1. Cl3 K1 (001) surface (P-1), 22.8 Å film: rSCAN E_vac − E_CBM 4.7 eV
2. As2 Au1 Ba2 Cu1 (11-20) surface (P-6m2), 8.8 Å film: r2SCAN meta-GGA E_vac − E_CBM 2.6 eV
3. Cl1 Er1 O3 Se1 (010) surface (Pnma), 10.4 Å film: DFT (PBEsol) E_vac − E_CBM 6.4 eV
4. Ag2 Br4 Hg1 (101) surface (I-42m), 16.1 Å film: DFT-LDA E_vac − E_CBM 5.4 eV
5. Ca2 I6 Mn1 (R-3), 2D slab, 1 layer: HISS E_vac − E_CBM 2.6 eV
6. Pb1 S2 Sn1, thin (10-10)-oriented layer, about 8 Å thick ({211} on the underlying cubic axes): N12-SX E_vac − E_CBM 3.6 eV
7. Cl2 Nb1 Se2 (P-1), 2D slab, 2 layers: HSE12 E_vac − E_CBM 3.7 eV
8. SiSbTe3 (R-3), sheet, 4 layers: r²SCAN+D3(BJ) E_vac − E_CBM 4.0 eV
9. Cr1 Cs1 Se2 (11-20) surface (R-3m), 7.7 Å film: DFT (PBEsol) E_vac − E_CBM 2.9 eV
10. Ag2 In1 O4 Sc1 (10-10) surface (P-3m1), 5.6 Å film: HSE12s E_vac − E_CBM 3.9 eV
11. BaNCOI (Pnma), (001) surface, 5.9 Å film: HSE06 hybrid DFT E_vac − E_CBM 1.8 eV
12. Ge1 Si5 (010) surface (P21/m), 3.9 Å film, hydrogen-capped: mBEEF E_vac − E_CBM 3.0 eV
13. Fr2Pd3Te4 (Fmmm), (110) surface, 6.0 Å film: HSE06 hybrid DFT E_vac − E_CBM 3.1 eV
14. Ba3 In2 O4 S2 (101) surface (I4/mmm), 8.4 Å film: HSE06 hybrid DFT E_vac − E_CBM 3.6 eV
15. As1 Rh1 Te1 (010) surface (Pca21), 12.3 Å film: r2SCAN meta-GGA E_vac − E_CBM 4.6 eV
16. Hg2 Mg1 Se1 Te2 (010) surface (Cm), 6.8 Å film: MS0 E_vac − E_CBM 3.9 eV
17. Pb4S2SeTe (R-3m), (10-10) surface, 3.7 Å film: SOGGA E_vac − E_CBM 3.8 eV
18. As2 S1 Te2, 2D slab: r2SCAN meta-GGA E_vac − E_CBM 5.1 eV
19. Al1 B1 Cu2 S4 (100) surface (I-4), 7.6 Å film: DFT (PBEsol) E_vac − E_CBM 4.6 eV
20. Ag2 Au1 F6 Ga1 (010) surface (C2/m), 12.8 Å film: r2SCAN meta-GGA E_vac − E_CBM 4.9 eV
21. ordered Rb0.8K0.2F (001) surface (I4/m), 11.1 Å film: rev-vdW-DF2 E_vac − E_CBM 1.1 eV
22. Se8 Sn2 Zr3 (110) surface (C2/m), 6.7 Å film: r2SCAN meta-GGA E_vac − E_CBM 4.4 eV
23. KZrSe2F (P21/m), (010) surface, 5.7 Å film: r2SCAN meta-GGA E_vac − E_CBM 3.9 eV
24. Be2 Mg1 S3 (010) surface (Cc), 5.5 Å film: PBEsol+D3(BJ) E_vac − E_CBM 3.1 eV
25. BeAs2 (P21/c), (100) surface, 8.4 Å film: optB86b-vdW E_vac − E_CBM 4.1 eV
26. Ba1 S3 Te1 (001) surface (Pnma), 16.5 Å film: DFT (PBEsol) E_vac − E_CBM 3.0 eV
27. O7 P1 V3 (11-20) surface (R3m), 8.0 Å film: HISS E_vac − E_CBM 3.0 eV
28. Bi1 Sb1 Sn1 Te4, 2D slab: HSE06 hybrid DFT E_vac − E_CBM 4.2 eV
29. pyrite-type FeTe2 (001) surface, 9.3 Å film: r2SCAN meta-GGA E_vac − E_CBM 4.3 eV
30. Al4PAs3 (P3m1), (11-20) surface, 4.0 Å film: r²SCAN+rVV10 E_vac − E_CBM 3.6 eV
31. Ge1 Pt1 S1 (100) surface (Pca21), 11.7 Å film: DFT-LDA E_vac − E_CBM 5.1 eV
32. Ba2 Bi1 Li2 Sb1 (11-20) surface (P-6m2), 4.9 Å film: TASK E_vac − E_CBM 0.6 eV